Compound; Symmetry; System; Method; Result
CuAu-ordered CuGaS₂; -; -; r2SCAN; "shear modulus G 39 GPa; tensile modulus 101 GPa"
AlBAs2; I-42d; temperature: 300; Boltzmann equation in r2SCAN; "directionally averaged lattice contribution to the thermal conductivity at 300 K (DFT, r2SCAN) 90.9 W/(m·K); lattice contribution to the thermal conductivity along the least conducting axis at 300 K, calculated by solving the BTE with the r²SCAN functional 81.37 W/(m·K); highest-to-lowest directional ratio of lattice thermal conductivity κl at 300 K obtained by solving the BTE with r2SCAN force constants 1.18; mean relative phonon linewidth at 300 K (BTE, r2SCAN) 0.23 %; ratio of coherence conductivity κc to total lattice thermal conductivity κL at 300 K (BTE with the r2SCAN functional) 0.24 %"